| Crystal | Symmetry | Functional | A^U |
|---|---|---|---|
| CaY3 | P-6m2 | r2SCAN | 0.34 |